Relaxed structures from a DFT study of interstitial O at the coincidence interface of Al-terminated θ-CuAl2(001) with N-terminated WC-type TaN(0001)

They can include metastable forms and reference structures, such as a clean host or a free molecule. Learned potentials proposed many of the starting structures, and made any amorphous part.

A periodic cell (Al70Cu35N60OTa45), relaxed in r2SCAN with the first 48 atoms held:
211
Lattice="6.0007 6.0007 0 -12.0015 6.0007 0 1.5852 -1.3009 23.6396" pbc="T T T"
Al -7.888 7.92 0.048
Al -6.101 5.564 0.121
Cu -2.649 1.955 0.207
Cu -4.348 3.861 0.344
Cu -5.014 10.534 0.313
Cu 1.982 3.506 0.373
Ta 2.414 3.296 19.545
Ta -8.792 6.501 19.523
Ta 0.441 1.294 19.583
Ta -2.379 2.1 19.61
Ta -5.167 2.895 19.628
Ta -8.007 3.704 19.608
Ta -0.363 4.107 19.622
Ta 4.445 5.267 19.611
Ta -6.003 5.741 19.588
Ta 1.62 6.073 19.624
Ta -3.972 7.672 19.572
Ta -6.811 8.509 19.629
Ta -4.737 10.483 19.587
Ta -3.17 4.881 19.679
Ta -1.151 6.881 19.659
N 3.539 2.09 20.931
N -4.884 4.519 20.934
N -5.588 7.357 20.91
N 1.65 0.088 20.95
N -1.157 0.886 21.026
N -3.944 1.644 20.988
N 0.851 2.896 20.973
N -1.916 3.66 20.967
N 5.71 4.121 21.015
N 2.834 4.846 21.013
N -7.643 5.353 20.952
N 0.045 5.705 20.963
N -2.757 6.54 20.968
N -3.585 9.213 20.992
N -0.752 8.518 21.182
Al 0.135 -0.305 21.998
Al -0.708 2.571 22.012
Al -6.489 4.3 21.966
Al 3.184 6.413 22.008
Al -2.411 8.03 22.04
Al -5.239 8.851 21.987
Al 2.431 3.262 22.124
Cu -4.394 6.072 22.137
Al -8.789 6.513 22.086
Al 0.871 7.958 22.419
Cu -2.256 4.601 22.759
Al 0.235 5.35 22.809
Cu -0.268 2.591 0.241
Cu 0.586 7.697 0.599
Cu 4.338 4.401 0.698
Cu -1.967 4.691 0.66
Cu -8.521 5.184 0.702
Cu -5.391 7.993 0.735
Al -10.372 6.832 1.023
Al 2.298 5.917 1.402
Al -3.908 6.053 1.694
Al -3.269 8.949 1.652
Al -1.074 0.711 1.797
Al -1.293 6.963 2.033
Al 0.158 4.283 2.114
Al -5.96 3.798 2.213
Al -3.081 2.755 2.322
Al -7.165 6.757 2.3
Al -8.899 8.766 2.413
Al -5.979 9.899 2.427
Cu 0.807 1.935 3.041
Cu -8.098 4.637 3.108
Cu -2.121 4.873 3.114
Cu 0.853 7.606 3.128
Cu 3.915 4.868 3.231
Cu -5.077 7.716 3.172
Al -9.24 6.734 4.241
Al -1.161 2.767 4.356
Al -4.248 3.836 4.43
Al 5.91 5.797 4.438
Al -3.088 6.837 4.385
Al 2.909 6.794 4.399
Al -4.145 9.82 4.378
Al -6.093 5.691 4.489
Al -0.098 5.725 4.523
Al -1.179 8.692 4.451
Al 1.809 3.872 4.569
Al -7.279 8.689 4.564
Cu -8.187 4.814 5.512
Cu -2.159 4.796 5.508
Cu -5.145 7.803 5.542
Cu 0.832 1.785 5.59
Cu 0.843 7.75 5.637
Cu 3.891 4.807 5.751
Al -3.098 2.795 6.562
Al -6.199 3.831 6.74
Al -4.205 5.716 6.663
Al -10.193 5.833 6.683
Al -3.137 8.794 6.714
Al -1.19 0.903 6.776
Al -0.143 3.716 6.816
Al 1.817 5.656 6.776
Al -1.242 6.788 6.795
Al -7.202 6.864 6.78
Al -6.134 9.781 6.801
Al 2.804 2.731 6.894
Cu -8.255 4.786 7.95
Cu -2.111 4.719 7.973
Cu -5.051 7.792 7.961
Al 0.956 7.753 8.201
Al 3.955 4.952 8.53
Cu -4.363 4.031 8.622
Al 0.496 1.486 8.905
Al -4.828 10.598 8.939
Al -2.306 2.309 9.002
Al -8.854 6.839 9.041
Al -6.142 5.765 9.08
Al -3.367 6.443 9.112
Cu -7.001 8.585 9.139
Cu -6.714 3.234 9.194
Cu -3.158 8.886 9.25
Cu 2.321 3.205 9.296
Cu -0.257 3.935 9.327
Cu 1.615 5.745 9.261
Cu -0.925 6.612 9.315
O 4.405 5.351 10.292
Al 4.01 3.716 11.202
Al -9.176 4.884 11.185
Al 5.987 5.752 11.196
Al 3.186 6.527 11.213
Al -7.189 6.928 11.244
Al 0.525 7.223 11.245
Al -2.235 7.973 11.225
Al -5.17 8.91 11.155
Al 2.007 1.707 11.289
Al -0.834 2.544 11.302
Al -6.306 4.099 11.343
Al 1.235 4.455 11.281
Al -1.522 5.199 11.26
Al -4.389 6.022 11.378
N -1.179 0.91 12.332
N -7.594 5.284 12.303
N -10.379 6.087 12.317
N -5.564 7.319 12.29
N -8.368 8.088 12.339
N -0.743 8.464 12.343
N -3.567 9.286 12.319
N -6.363 10.095 12.298
N 0.832 2.872 12.372
N -1.917 3.71 12.41
N -4.826 4.535 12.417
N 2.829 4.87 12.365
N 0.042 5.668 12.389
N -2.748 6.472 12.358
N 2.016 7.616 12.386
Ta 0.418 1.288 13.809
Ta -2.394 2.103 13.771
Ta -5.153 2.884 13.779
Ta 2.435 3.284 13.814
Ta -0.366 4.087 13.837
Ta -3.171 4.87 13.787
Ta 4.426 5.295 13.789
Ta -5.985 5.7 13.811
Ta 1.633 6.077 13.824
Ta -8.778 6.485 13.792
Ta -1.164 6.882 13.826
Ta -3.966 7.698 13.794
Ta -6.767 8.5 13.785
Ta -1.977 9.685 13.793
Ta -4.776 10.491 13.778
N 1.622 0.086 15.226
N -1.184 0.895 15.236
N -3.977 1.694 15.243
N 3.632 2.09 15.227
N 0.825 2.886 15.25
N -1.981 3.693 15.249
N 5.629 4.094 15.226
N -4.777 4.494 15.238
N 2.834 4.891 15.245
N -7.582 5.286 15.233
N -2.775 6.487 15.248
N -5.572 7.302 15.233
N -0.77 8.493 15.245
N -3.574 9.292 15.228
N 0.022 5.697 15.27
Ta 0.422 1.288 16.689
Ta -2.376 2.091 16.702
Ta -5.173 2.891 16.709
Ta 2.429 3.291 16.687
Ta -7.967 3.684 16.696
Ta -0.377 4.092 16.716
Ta -3.174 4.889 16.718
Ta 4.431 5.292 16.696
Ta -5.971 5.691 16.696
Ta 1.629 6.094 16.714
Ta -8.773 6.487 16.673
Ta -1.17 6.891 16.723
Ta -3.968 7.684 16.693
Ta -6.77 8.493 16.69
Ta -4.772 10.487 16.685
N 1.615 0.092 18.101
N -1.177 0.89 18.124
N -3.978 1.699 18.146
N 3.624 2.099 18.098
N 0.82 2.889 18.113
N 5.629 4.093 18.127
N 2.836 4.898 18.125
N -7.58 5.292 18.111
N -5.589 7.307 18.112
N -0.772 8.499 18.148
N -3.571 9.29 18.116
N -1.983 3.696 18.153
N -4.778 4.496 18.151
N 0.024 5.7 18.151
N -2.766 6.477 18.153

A periodic cell (Al70Cu35N60OTa45), relaxed in r2SCAN with the first 48 atoms held:
211
Lattice="6.0007 6.0007 0 -12.0015 6.0007 0 1.5852 -1.3009 23.6396" pbc="T T T"
Al -7.888 7.92 0.048
Al -6.101 5.564 0.121
Cu -2.649 1.955 0.207
Cu -4.348 3.861 0.344
Cu -5.014 10.534 0.313
Cu 1.982 3.506 0.373
Ta 2.414 3.296 19.545
Ta -8.792 6.501 19.523
Ta 0.441 1.294 19.583
Ta -2.379 2.1 19.61
Ta -5.167 2.895 19.628
Ta -8.007 3.704 19.608
Ta -0.363 4.107 19.622
Ta 4.445 5.267 19.611
Ta -6.003 5.741 19.588
Ta 1.62 6.073 19.624
Ta -3.972 7.672 19.572
Ta -6.811 8.509 19.629
Ta -4.737 10.483 19.587
Ta -3.17 4.881 19.679
Ta -1.151 6.881 19.659
N 3.539 2.09 20.931
N -4.884 4.519 20.934
N -5.588 7.357 20.91
N 1.65 0.088 20.95
N -1.157 0.886 21.026
N -3.944 1.644 20.988
N 0.851 2.896 20.973
N -1.916 3.66 20.967
N 5.71 4.121 21.015
N 2.834 4.846 21.013
N -7.643 5.353 20.952
N 0.045 5.705 20.963
N -2.757 6.54 20.968
N -3.585 9.213 20.992
N -0.752 8.518 21.182
Al 0.135 -0.305 21.998
Al -0.708 2.571 22.012
Al -6.489 4.3 21.966
Al 3.184 6.413 22.008
Al -2.411 8.03 22.04
Al -5.239 8.851 21.987
Al 2.431 3.262 22.124
Cu -4.394 6.072 22.137
Al -8.789 6.513 22.086
Al 0.871 7.958 22.419
Cu -2.256 4.601 22.759
Al 0.235 5.35 22.809
Cu -0.267 2.591 0.227
Cu 0.582 7.701 0.599
Cu 4.336 4.403 0.699
Cu -1.962 4.68 0.662
Cu -8.522 5.175 0.704
Cu -5.396 7.993 0.732
Al -10.378 6.83 1.036
Al 2.282 5.913 1.385
Al -3.908 6.05 1.692
Al -3.272 8.942 1.657
Al -1.084 0.734 1.816
Al -1.291 6.938 2.025
Al 0.159 4.232 2.145
Al -5.976 3.803 2.213
Al -3.1 2.75 2.321
Al -7.181 6.75 2.299
Al -8.918 8.751 2.421
Al -5.975 9.908 2.422
Cu 0.811 1.903 3.091
Cu -8.113 4.635 3.122
Cu -2.126 4.859 3.111
Cu 0.835 7.609 3.131
Cu 3.909 4.871 3.2
Cu -5.089 7.713 3.163
Al -9.251 6.749 4.304
Al -1.17 2.74 4.364
Al -4.267 3.822 4.431
Al 5.917 5.806 4.444
Al -3.1 6.827 4.372
Al 2.88 6.78 4.401
Al -4.156 9.815 4.381
Al -6.103 5.685 4.483
Al -0.102 5.722 4.516
Al -7.267 8.672 4.536
Al -1.195 8.683 4.461
Al 1.785 3.848 4.588
Cu -8.203 4.816 5.524
Cu -2.176 4.788 5.499
Cu -5.143 7.794 5.537
Cu 0.831 7.736 5.644
Cu 0.817 1.778 5.701
Cu 3.885 4.797 5.668
Al -3.115 2.789 6.563
Al -6.201 3.831 6.742
Al -0.156 3.818 6.747
Al -4.221 5.716 6.659
Al -3.141 8.8 6.713
Al -1.261 0.847 6.773
Al -10.205 5.791 6.757
Al -1.258 6.783 6.79
Al -7.187 6.851 6.768
Al -6.183 9.779 6.768
Al 2.893 2.788 6.893
Al 1.916 5.64 6.862
Cu -2.137 4.719 7.958
Cu -8.241 4.788 7.97
Cu -5.059 7.811 7.96
Al 0.914 7.734 8.189
Al 0.631 1.769 8.527
Cu -4.368 4.01 8.619
Al 4.23 5.122 8.869
Al -2.393 2.213 9.005
Al -8.782 6.897 9.02
Al -4.937 10.435 8.955
Al -6.129 5.764 9.085
Al -3.392 6.423 9.113
Cu -6.718 3.241 9.205
Cu -6.956 8.663 9.175
Cu -3.141 8.855 9.238
Cu 2.464 3.341 9.286
Cu -0.183 4.095 9.264
Cu 1.834 5.882 9.336
Cu -0.955 6.623 9.317
O 0.368 1.29 10.307
Al 1.975 1.709 11.247
Al -0.804 2.524 11.243
Al 4.01 3.679 11.243
Al -9.189 4.884 11.161
Al 5.972 5.716 11.198
Al -7.191 6.919 11.249
Al 0.526 7.232 11.239
Al -2.233 7.969 11.227
Al -5.167 8.896 11.189
Al -6.307 4.098 11.35
Al 1.255 4.472 11.267
Al -1.507 5.192 11.261
Al 3.175 6.549 11.284
Al -4.385 6.018 11.384
N -1.195 0.887 12.333
N -7.6 5.281 12.297
N -10.378 6.077 12.313
N -5.564 7.312 12.3
N -8.373 8.079 12.339
N -0.743 8.464 12.347
N -3.565 9.284 12.317
N -6.372 10.09 12.31
N 0.839 2.889 12.371
N -1.901 3.701 12.396
N -4.825 4.533 12.421
N 2.852 4.871 12.363
N 0.052 5.674 12.387
N -2.745 6.469 12.359
N 2.01 7.63 12.401
Ta 0.42 1.287 13.794
Ta -2.388 2.106 13.771
Ta -5.151 2.885 13.784
Ta 2.435 3.283 13.813
Ta -0.359 4.085 13.828
Ta -3.165 4.868 13.786
Ta 4.428 5.293 13.805
Ta -5.985 5.699 13.813
Ta 1.634 6.08 13.831
Ta -8.781 6.482 13.786
Ta -1.161 6.881 13.826
Ta -3.965 7.695 13.797
Ta -6.768 8.494 13.794
Ta -1.977 9.684 13.793
Ta -4.774 10.491 13.78
N 1.622 0.086 15.223
N -1.181 0.895 15.237
N -3.974 1.695 15.246
N 3.631 2.088 15.228
N 0.827 2.884 15.245
N -1.977 3.693 15.246
N 5.63 4.091 15.231
N -4.775 4.493 15.239
N 2.835 4.891 15.25
N -7.582 5.284 15.233
N -2.773 6.486 15.248
N -5.571 7.299 15.237
N -0.769 8.493 15.246
N -3.573 9.291 15.229
N 0.024 5.697 15.27
Ta 0.423 1.288 16.687
Ta -2.373 2.092 16.703
Ta -5.172 2.891 16.711
Ta 2.429 3.291 16.687
Ta -7.967 3.683 16.697
Ta -0.375 4.091 16.714
Ta -3.172 4.889 16.718
Ta 4.432 5.292 16.699
Ta -5.971 5.689 16.697
Ta 1.63 6.094 16.716
Ta -8.774 6.486 16.672
Ta -1.169 6.89 16.723
Ta -3.967 7.683 16.694
Ta -6.77 8.492 16.693
Ta -4.771 10.486 16.686
N 1.615 0.092 18.101
N -1.176 0.89 18.124
N -3.977 1.699 18.146
N 3.624 2.099 18.099
N 0.821 2.889 18.113
N 5.629 4.093 18.128
N 2.836 4.898 18.126
N -7.58 5.292 18.111
N -5.589 7.307 18.113
N -0.772 8.498 18.149
N -3.57 9.289 18.116
N -1.982 3.696 18.153
N -4.777 4.496 18.152
N 0.025 5.7 18.151
N -2.765 6.477 18.153

A periodic cell (Al70Cu35N60OTa45), relaxed in r2SCAN with the first 48 atoms held:
211
Lattice="6.0007 6.0007 0 -12.0015 6.0007 0 1.5852 -1.3009 23.6396" pbc="T T T"
Al -7.888 7.92 0.048
Al -6.101 5.564 0.121
Cu -2.649 1.955 0.207
Cu -4.348 3.861 0.344
Cu -5.014 10.534 0.313
Cu 1.982 3.506 0.373
Ta 2.414 3.296 19.545
Ta -8.792 6.501 19.523
Ta 0.441 1.294 19.583
Ta -2.379 2.1 19.61
Ta -5.167 2.895 19.628
Ta -8.007 3.704 19.608
Ta -0.363 4.107 19.622
Ta 4.445 5.267 19.611
Ta -6.003 5.741 19.588
Ta 1.62 6.073 19.624
Ta -3.972 7.672 19.572
Ta -6.811 8.509 19.629
Ta -4.737 10.483 19.587
Ta -3.17 4.881 19.679
Ta -1.151 6.881 19.659
N 3.539 2.09 20.931
N -4.884 4.519 20.934
N -5.588 7.357 20.91
N 1.65 0.088 20.95
N -1.157 0.886 21.026
N -3.944 1.644 20.988
N 0.851 2.896 20.973
N -1.916 3.66 20.967
N 5.71 4.121 21.015
N 2.834 4.846 21.013
N -7.643 5.353 20.952
N 0.045 5.705 20.963
N -2.757 6.54 20.968
N -3.585 9.213 20.992
N -0.752 8.518 21.182
Al 0.135 -0.305 21.998
Al -0.708 2.571 22.012
Al -6.489 4.3 21.966
Al 3.184 6.413 22.008
Al -2.411 8.03 22.04
Al -5.239 8.851 21.987
Al 2.431 3.262 22.124
Cu -4.394 6.072 22.137
Al -8.789 6.513 22.086
Al 0.871 7.958 22.419
Cu -2.256 4.601 22.759
Al 0.235 5.35 22.809
Cu -0.264 2.599 0.233
Cu 0.587 7.695 0.599
Cu 4.32 4.406 0.678
Cu -1.956 4.672 0.663
Cu -8.523 5.161 0.683
Cu -5.366 7.973 0.71
Al -10.362 6.821 1.01
Al 2.29 5.92 1.391
Al -3.256 8.92 1.648
Al -3.9 6.025 1.691
Al -1.063 0.695 1.756
Al -1.283 6.915 2.025
Al 0.168 4.248 2.146
Al -5.929 3.774 2.218
Al -3.097 2.727 2.321
Al -7.179 6.746 2.285
Al -8.91 8.74 2.403
Al -6.016 9.836 2.386
Cu 0.806 1.896 3.036
Cu -8.082 4.613 3.076
Cu -2.114 4.833 3.118
Cu 0.85 7.548 3.13
Cu -5.081 7.683 3.14
Cu 3.905 4.856 3.181
Al -9.248 6.702 4.237
Al -4.16 9.819 4.292
Al -1.163 2.725 4.352
Al -4.247 3.776 4.442
Al -6.08 5.644 4.445
Al 5.916 5.767 4.382
Al -3.099 6.79 4.354
Al 2.894 6.757 4.404
Al -1.172 8.652 4.417
Al -7.281 8.637 4.532
Al 1.798 3.821 4.569
Al -0.092 5.674 4.553
Cu -8.184 4.797 5.475
Cu -2.158 4.761 5.511
Cu -5.166 7.757 5.508
Cu 0.836 1.732 5.588
Cu 3.892 4.764 5.646
Cu 0.83 7.687 5.644
Al -3.062 2.703 6.538
Al -3.139 8.759 6.495
Al -4.213 5.662 6.642
Al -6.202 3.769 6.729
Al -10.189 5.812 6.714
Al -1.163 0.791 6.763
Al -0.102 3.666 6.799
Al -7.177 6.803 6.766
Al -1.309 6.782 6.825
Al -6.242 9.733 6.784
Al 2.837 2.725 6.886
Al 1.936 5.567 6.859
Cu -2.078 4.618 7.936
Cu -8.207 4.739 7.94
Cu -5.02 7.72 7.946
Al 0.927 7.672 8.152
Cu -4.309 3.917 8.559
Al -4.537 10.08 8.612
Cu -2.738 8.443 8.831
Al 0.502 1.532 8.889
Al 4.216 5.139 8.885
Al -2.327 2.148 8.983
Al -8.822 6.851 9.023
Al -6.102 5.709 9.091
Al -3.401 6.208 9.148
Cu -6.574 3.244 9.237
Cu -6.972 8.632 9.157
Cu 2.388 3.298 9.276
Cu -0.202 3.95 9.31
Cu 1.813 5.836 9.331
Cu -0.934 6.556 9.318
O -4.746 10.522 10.321
Al 4.01 3.684 11.227
Al 5.998 5.73 11.15
Al -7.172 6.92 11.228
Al 0.514 7.25 11.235
Al -2.252 7.996 11.189
Al -5.224 8.938 11.233
Al 2.01 1.72 11.268
Al -0.827 2.545 11.287
Al 1.244 4.472 11.272
Al -9.193 4.95 11.256
Al -1.526 5.213 11.279
Al 3.176 6.545 11.278
Al -6.304 4.11 11.369
Al -4.398 6.032 11.408
N 1.617 0.111 12.343
N -1.177 0.897 12.312
N 5.613 4.107 12.332
N -7.589 5.294 12.325
N -5.568 7.321 12.319
N -8.365 8.085 12.344
N -0.752 8.468 12.349
N -3.543 9.268 12.264
N 0.838 2.877 12.363
N -1.912 3.709 12.402
N -4.826 4.541 12.438
N 2.852 4.873 12.356
N 0.051 5.675 12.389
N -2.747 6.486 12.363
N 2.01 7.631 12.394
Ta 0.422 1.292 13.805
Ta -2.391 2.109 13.774
Ta -5.153 2.888 13.786
Ta 2.436 3.288 13.816
Ta -0.361 4.089 13.832
Ta -3.168 4.874 13.792
Ta 4.43 5.297 13.801
Ta -5.985 5.705 13.829
Ta 1.634 6.082 13.827
Ta -8.778 6.493 13.803
Ta -1.162 6.886 13.826
Ta -3.96 7.701 13.799
Ta -6.77 8.502 13.802
Ta -1.975 9.684 13.797
Ta -4.776 10.498 13.783
N 1.621 0.091 15.229
N -1.182 0.899 15.238
N -3.975 1.697 15.245
N 3.63 2.095 15.235
N 0.826 2.888 15.248
N -1.978 3.696 15.248
N 5.629 4.098 15.233
N -4.775 4.496 15.245
N 2.836 4.895 15.248
N -7.582 5.288 15.24
N -2.773 6.49 15.25
N -5.57 7.305 15.242
N -0.769 8.496 15.247
N -3.572 9.295 15.23
N 0.024 5.699 15.27
Ta 0.422 1.291 16.69
Ta -2.374 2.094 16.704
Ta -5.172 2.893 16.712
Ta 2.429 3.294 16.689
Ta -7.967 3.685 16.699
Ta -0.375 4.094 16.716
Ta -3.172 4.891 16.721
Ta 4.432 5.295 16.7
Ta -5.97 5.692 16.702
Ta 1.629 6.096 16.715
Ta -8.773 6.489 16.677
Ta -1.169 6.892 16.724
Ta -3.967 7.686 16.696
Ta -6.769 8.495 16.697
Ta -4.771 10.489 16.688
N 1.615 0.093 18.102
N -1.177 0.892 18.125
N -3.977 1.7 18.147
N 3.624 2.101 18.1
N 0.82 2.89 18.114
N 5.629 4.095 18.129
N 2.836 4.899 18.126
N -7.58 5.293 18.113
N -5.589 7.309 18.114
N -0.772 8.499 18.149
N -3.571 9.291 18.117
N -1.982 3.697 18.153
N -4.777 4.497 18.153
N 0.025 5.701 18.151
N -2.765 6.478 18.153

A periodic cell (Al70Cu35N60OTa45), relaxed in r2SCAN with the first 48 atoms held:
211
Lattice="6.0007 6.0007 0 -12.0015 6.0007 0 1.5852 -1.3009 23.6396" pbc="T T T"
Al -7.888 7.92 0.048
Al -6.101 5.564 0.121
Cu -2.649 1.955 0.207
Cu -4.348 3.861 0.344
Cu -5.014 10.534 0.313
Cu 1.982 3.506 0.373
Ta 2.414 3.296 19.545
Ta -8.792 6.501 19.523
Ta 0.441 1.294 19.583
Ta -2.379 2.1 19.61
Ta -5.167 2.895 19.628
Ta -8.007 3.704 19.608
Ta -0.363 4.107 19.622
Ta 4.445 5.267 19.611
Ta -6.003 5.741 19.588
Ta 1.62 6.073 19.624
Ta -3.972 7.672 19.572
Ta -6.811 8.509 19.629
Ta -4.737 10.483 19.587
Ta -3.17 4.881 19.679
Ta -1.151 6.881 19.659
N 3.539 2.09 20.931
N -4.884 4.519 20.934
N -5.588 7.357 20.91
N 1.65 0.088 20.95
N -1.157 0.886 21.026
N -3.944 1.644 20.988
N 0.851 2.896 20.973
N -1.916 3.66 20.967
N 5.71 4.121 21.015
N 2.834 4.846 21.013
N -7.643 5.353 20.952
N 0.045 5.705 20.963
N -2.757 6.54 20.968
N -3.585 9.213 20.992
N -0.752 8.518 21.182
Al 0.135 -0.305 21.998
Al -0.708 2.571 22.012
Al -6.489 4.3 21.966
Al 3.184 6.413 22.008
Al -2.411 8.03 22.04
Al -5.239 8.851 21.987
Al 2.431 3.262 22.124
Cu -4.394 6.072 22.137
Al -8.789 6.513 22.086
Al 0.871 7.958 22.419
Cu -2.256 4.601 22.759
Al 0.235 5.35 22.809
Cu -0.266 2.603 0.244
Cu 0.585 7.695 0.602
Cu 4.335 4.393 0.687
Cu -1.967 4.691 0.662
Cu -8.522 5.173 0.689
Cu -5.394 7.989 0.73
Al -10.361 6.83 1.015
Al 2.301 5.924 1.377
Al -3.269 8.937 1.628
Al -1.059 0.697 1.745
Al -3.912 6.047 1.699
Al -1.297 6.957 2.039
Al 0.155 4.296 2.119
Al -5.951 3.794 2.217
Al -3.088 2.747 2.321
Al -7.174 6.753 2.291
Al -8.899 8.757 2.403
Al -5.974 9.901 2.413
Cu 0.799 1.943 3.014
Cu -8.104 4.623 3.082
Cu -2.124 4.865 3.118
Cu 0.845 7.602 3.138
Cu 3.91 4.881 3.184
Cu -5.084 7.716 3.163
Al -9.245 6.745 4.238
Al -1.168 2.768 4.355
Al -4.246 3.827 4.434
Al 5.912 5.813 4.398
Al -3.099 6.831 4.385
Al 2.894 6.801 4.403
Al -4.152 9.817 4.367
Al 1.778 3.894 4.521
Al -6.082 5.682 4.457
Al -0.105 5.732 4.541
Al -7.271 8.688 4.525
Al -1.186 8.684 4.456
Cu -8.194 4.814 5.468
Cu -2.164 4.797 5.517
Cu -5.141 7.807 5.537
Cu 0.828 1.795 5.574
Cu 3.884 4.827 5.654
Cu 0.842 7.749 5.655
Al -3.102 2.804 6.583
Al -1.202 0.882 6.744
Al -6.191 3.845 6.728
Al -4.208 5.734 6.681
Al -10.234 5.801 6.663
Al -7.184 6.869 6.698
Al -3.132 8.817 6.737
Al 2.823 2.843 6.789
Al -0.14 3.728 6.809
Al -1.258 6.8 6.801
Al -6.187 9.81 6.752
Al 1.902 5.642 6.851
Cu -8.225 4.838 7.884
Cu -2.122 4.741 7.983
Cu -5.076 7.861 7.955
Al 0.919 7.755 8.206
Cu -4.353 4.021 8.644
Al -8.878 7.063 8.704
Al 0.441 1.531 8.9
Al 4.173 5.196 8.868
Al -5.007 10.596 8.927
Al -2.328 2.233 9.007
Al -6.074 5.779 9.044
Al -3.362 6.531 9.096
Cu -6.766 3.268 9.179
Cu -6.962 8.775 9.181
Cu 2.34 3.334 9.252
Cu -0.245 3.982 9.316
Cu 1.771 5.851 9.329
Cu -0.92 6.597 9.323
Cu -3.23 9.025 9.3
O -8.795 6.439 10.385
Al 4.01 3.683 11.233
Al -9.179 4.842 11.232
Al 5.977 5.742 11.202
Al -7.178 6.902 11.238
Al 0.517 7.234 11.248
Al -2.233 7.981 11.21
Al -5.176 8.899 11.174
Al 2.033 1.682 11.26
Al -0.818 2.554 11.294
Al -6.308 4.107 11.337
Al 1.24 4.46 11.272
Al -1.521 5.208 11.265
Al 3.167 6.548 11.265
Al -4.392 6.029 11.369
N -1.183 0.899 12.308
N 2.849 4.871 12.349
N -7.579 5.265 12.337
N -10.402 6.079 12.337
N -5.562 7.317 12.307
N -0.742 8.465 12.341
N -6.369 10.103 12.302
N 0.843 2.868 12.361
N -1.911 3.709 12.403
N -4.824 4.537 12.414
N 0.049 5.669 12.387
N -2.746 6.474 12.351
N 2.011 7.628 12.395
N -8.363 8.095 12.354
N -3.574 9.277 12.35
Ta 0.421 1.285 13.804
Ta -2.391 2.107 13.773
Ta -5.15 2.885 13.781
Ta 2.438 3.283 13.813
Ta -0.361 4.085 13.833
Ta -3.168 4.871 13.785
Ta 4.427 5.296 13.8
Ta -5.983 5.696 13.817
Ta 1.635 6.078 13.826
Ta -8.777 6.484 13.791
Ta -1.161 6.881 13.825
Ta -3.965 7.694 13.802
Ta -6.768 8.498 13.793
Ta -1.972 9.68 13.805
Ta -4.778 10.491 13.791
N 1.621 0.087 15.228
N -1.182 0.896 15.238
N -3.974 1.694 15.244
N 3.631 2.09 15.23
N 0.827 2.885 15.247
N -1.978 3.693 15.247
N 5.627 4.094 15.233
N -4.774 4.492 15.239
N 2.835 4.891 15.247
N -7.58 5.284 15.237
N -2.772 6.485 15.249
N -5.571 7.301 15.239
N -0.767 8.491 15.248
N -3.573 9.29 15.236
N 0.025 5.696 15.269
Ta 0.423 1.288 16.689
Ta -2.374 2.091 16.703
Ta -5.172 2.891 16.711
Ta 2.429 3.291 16.688
Ta -7.966 3.683 16.7
Ta -0.375 4.091 16.716
Ta -3.172 4.888 16.718
Ta 4.432 5.293 16.699
Ta -5.97 5.69 16.698
Ta 1.63 6.094 16.715
Ta -8.773 6.487 16.674
Ta -1.169 6.89 16.724
Ta -3.967 7.683 16.697
Ta -6.77 8.492 16.694
Ta -4.771 10.486 16.689
N 1.615 0.093 18.102
N -1.176 0.891 18.125
N -3.977 1.699 18.146
N 3.624 2.099 18.099
N 0.821 2.889 18.113
N 5.628 4.093 18.129
N 2.836 4.898 18.126
N -7.58 5.293 18.113
N -5.589 7.307 18.114
N -0.771 8.498 18.149
N -3.571 9.289 18.118
N -1.982 3.696 18.153
N -4.777 4.496 18.152
N 0.025 5.7 18.151
N -2.764 6.477 18.153
